[r2SCAN meta-GGA] amorphous In-Ga-Zn-O (In:Ga:Zn = 2:1:3), O atom (bonded to 2 In, 1 Ga and 1 Zn; 3.87 Å from the defect) at interstitial H (charge -1; as a hydroxyl; nearest metals Zn at 2.4 Å, Zn at 2.5 Å, In at 2.6 Å, In at 2.6 Å and In at 2.7 Å) (remark: not checked against measurements; a learned potential made the glass; metals trap two of the electrons, and in HSE06 such forms are almost never as stable as charge +1; includes a lasting rearrangement of the glass; without the cell's charged background, about 0.2 eV higher per unit of positive charge; with the core hole its sign may differ): initial-state O 1s core-level shift (CLS) from the mean O binding energy in the defect-free film = 0.74 eV, defect-induced initial-state shift in the O 1s binding energy of the same atom = -0.04 eV
[r2SCAN meta-GGA] amorphous In-Ga-Zn oxide (In:Ga:Zn = 1:3:2), O atom (bonded to 1 In, 1 Ga and 1 Zn; 3.66 Å from the defect) at interstitial H (charge +1; as a hydroxyl; nearest metals Ga at 2.4 Å, Zn at 2.5 Å, Ga at 2.9 Å, In at 3.0 Å and In at 3.0 Å) (remark: not checked against measurements; a learned potential made the glass; without the cell's charged background, about 0.2 eV higher per unit of positive charge; with the core hole its sign may differ): initial-state O 1s core-level shift (CLS) from the mean O binding energy in the defect-free film = 0.18 eV, defect-induced initial-state shift in the O 1s binding energy of the same atom = 0.23 eV
[r2SCAN meta-GGA] a-GaZnO (Ga:Zn = 1:5), O atom (bonded to 4 Zn; 3.24 Å from the defect) at interstitial H (charge -1; as a hydroxyl; nearest metals Zn at 2.3 Å, Zn at 2.4 Å, Ga at 2.5 Å, Zn at 2.5 Å and Zn at 2.6 Å) (remark: not checked against measurements; a learned potential made the glass; it may ionize in a larger cell; metals trap two of the electrons, and in HSE06 such forms are almost never as stable as charge +1; includes a lasting rearrangement of the glass; without the cell's charged background, about 0.2 eV higher per unit of positive charge; with the core hole its sign may differ): initial-state O 1s core-level shift (CLS) from the mean O binding energy in the defect-free film = 0.14 eV, defect-induced initial-state shift in the O 1s binding energy of the same atom = -0.23 eV
[r2SCAN meta-GGA] low-density amorphous structure of InGaZnO4 at 5.24 grams per cubic centimetre, O atom (bonded to 1 In and 2 Ga; 3.05 Å from the defect) at an O vacancy holding one H (charge +1; as H on metal; the missing O was bonded to 2 Ga and 1 Zn; nearest metals Ga at 1.7 Å, Zn at 1.8 Å, Ga at 2.8 Å, Zn at 3.4 Å and Ga at 3.7 Å) (remark: not checked against measurements; a learned potential made the glass; the structure isn't a minimum in HSE06; includes a lasting rearrangement of the glass; without the cell's charged background, about 0.2 eV higher per unit of positive charge; with the core hole its sign may differ): initial-state O 1s core-level shift (CLS) from the mean O binding energy in the defect-free film = 0.24 eV, defect-induced initial-state shift in the O 1s binding energy of the same atom = 0.07 eV
[r2SCAN meta-GGA] amorphous In-Ga-Zn-O (In:Ga:Zn = 2:1:1), O atom (of a hydroxyl; neighbours Zn at 1.97 Å (which has 4 O), Zn at 2.02 Å (4 O), In at 2.24 Å (6 O); H at 1.006 Å; 1.01 Å from the defect) at interstitial H (charge +1; as a hydroxyl; nearest metals Zn at 2.2 Å, Ga at 2.4 Å, Zn at 2.4 Å, In at 2.6 Å and In at 2.8 Å) (remark: not checked against measurements; a learned potential made the glass; without the cell's charged background, about 0.2 eV higher per unit of positive charge; with the core hole its sign may differ): initial-state O 1s core-level shift (CLS) from the mean O binding energy in the defect-free film = 0.88 eV, defect-induced initial-state shift in the O 1s binding energy of the same atom = 1.68 eV
[r2SCAN meta-GGA] amorphous In-Ga-Zn-O (In:Ga:Zn = 5:1:3), O atom (bonded to 4 In; 3.70 Å from the defect) at an O vacancy (charge 0; the missing O was bonded to 3 In; nearest metals In at 2.0 Å, Zn at 2.2 Å, In at 2.4 Å, In at 2.5 Å and In at 2.9 Å) (remark: not checked against measurements; a learned potential made the glass; the structure isn't a minimum in HSE06; it may ionize in a larger cell; with the core hole its sign may differ): initial-state O 1s core-level shift (CLS) from the mean O binding energy in the defect-free film = -0.01 eV, defect-induced initial-state shift in the O 1s binding energy of the same atom = -0.08 eV
[r2SCAN meta-GGA] a-InZnO (In:Zn = 1:5), O atom (bonded to 1 In and 3 Zn; 3.31 Å from the defect) at an O vacancy holding one H (charge +1; as H on metal; the missing O was bonded to 1 In and 4 Zn; nearest metals Zn at 1.8 Å, Zn at 2.2 Å, In at 2.2 Å, Zn at 2.6 Å and Zn at 2.7 Å) (remark: not checked against measurements; a learned potential made the glass; without the cell's charged background, about 0.2 eV higher per unit of positive charge; with the core hole its sign may differ): initial-state O 1s core-level shift (CLS) from the mean O binding energy in the defect-free film = 0.37 eV, defect-induced initial-state shift in the O 1s binding energy of the same atom = -0.27 eV
[r2SCAN meta-GGA] a-InGaO (In:Ga = 1:1), O atom (bonded to 4 In; 2.99 Å from the defect) at an O vacancy holding one H (charge +1; as H on metal; the missing O was bonded to 3 In; nearest metals In at 2.0 Å, In at 2.1 Å, In at 2.5 Å, Ga at 3.2 Å and In at 3.5 Å) (remark: not checked against measurements; a learned potential made the glass; without the cell's charged background, about 0.2 eV higher per unit of positive charge; with the core hole its sign may differ): initial-state O 1s core-level shift (CLS) from the mean O binding energy in the defect-free film = 0.18 eV, defect-induced initial-state shift in the O 1s binding energy of the same atom = 0.12 eV
[r2SCAN meta-GGA] amorphous In-Ga-Zn-O (In:Ga:Zn = 4:2:3), O atom (bonded to 3 In and 1 Zn; 3.41 Å from the defect) at an O vacancy holding two H (charge 0; as two H on metals; the missing O was bonded to 4 In; nearest metals In at 2.1 Å, In at 2.2 Å, In at 2.6 Å, In at 2.6 Å and In at 3.3 Å) (remark: not checked against measurements; a learned potential made the glass; with the core hole its sign may differ): initial-state O 1s core-level shift (CLS) from the mean O binding energy in the defect-free film = -0.07 eV, defect-induced initial-state shift in the O 1s binding energy of the same atom = 0.20 eV
[r2SCAN meta-GGA] amorphous Ga2O3, O atom (bonded to 3 Ga; to 4 Ga without the defect; 3.26 Å from the defect) at an O vacancy (charge +2; the missing O was bonded to 3 Ga; nearest metals Ga at 2.2 Å, Ga at 2.4 Å, Ga at 2.7 Å, Ga at 3.4 Å and Ga at 3.5 Å) (remark: not checked against measurements; a learned potential made the glass; without the cell's charged background, about 0.2 eV higher per unit of positive charge; with the core hole its sign may differ): initial-state O 1s core-level shift (CLS) from the mean O binding energy in the defect-free film = -0.15 eV, defect-induced initial-state shift in the O 1s binding energy of the same atom = -0.10 eV
[r2SCAN meta-GGA] a-InGaO (In:Ga = 2:1), O atom (bonded to 3 In and 1 Ga; 3.51 Å from the defect) at an O vacancy holding one H (charge +1; as H on metal; the missing O was bonded to 1 In and 2 Ga; nearest metals Ga at 2.1 Å, Ga at 2.5 Å, In at 3.1 Å, Ga at 3.2 Å and Ga at 3.6 Å) (remark: not checked against measurements; a learned potential made the glass; without the cell's charged background, about 0.2 eV higher per unit of positive charge; with the core hole its sign may differ): initial-state O 1s core-level shift (CLS) from the mean O binding energy in the defect-free film = 0.68 eV, defect-induced initial-state shift in the O 1s binding energy of the same atom = 0.13 eV
[r2SCAN meta-GGA] a-InZnO (In:Zn = 1:3), O atom (bonded to 1 In and 3 Zn; 3.11 Å from the defect) at interstitial H (charge -1; as a hydroxyl; nearest metals In at 2.4 Å, Zn at 2.5 Å, Zn at 2.6 Å, Zn at 2.8 Å and Zn at 2.9 Å) (remark: not checked against measurements; a learned potential made the glass; it may ionize in a larger cell; metals trap two of the electrons, and in HSE06 such forms are almost never as stable as charge +1; includes a lasting rearrangement of the glass; without the cell's charged background, about 0.2 eV higher per unit of positive charge; with the core hole its sign may differ): initial-state O 1s core-level shift (CLS) from the mean O binding energy in the defect-free film = 0.10 eV, defect-induced initial-state shift in the O 1s binding energy of the same atom = -0.36 eV